Computed values

1. SrNbO3 (Pnma), slab: large: RPBE (remark: −1.19 eV on another face) Ead of H using RPBE -0.38 eV
2. BaPbO2 (P21/c, monoclinic), (100)-oriented surface: r²SCAN ionization potential (IP) 5.10 eV
3. Tl2WO6 (P321, trigonal): r²SCAN ΔEf -1.43 eV per atom
4. Lu15In4HfN20 (R3m, rhombohedral): r²SCAN net magnetization 0.00 Bohr magnetons per atom
5. PbCdTeO6 (P-31c): r²SCAN modulus of elasticity in shear 64 GPa, modulus of elasticity 166 GPa
6. MgGeO3 (Pnma, orthorhombic): r²SCAN+rVV10 net magnetization 0.00 Bohr magnetons per atom
7. TiTa2Co2CuInSn2 (Imm2, orthorhombic): TASK calculated energy band gap 0.80 eV
8. CsCdAs (P4/nmm, tetragonal): r²SCAN+rVV10 minimum site-exchange energy of two unlike atoms 3.54 eV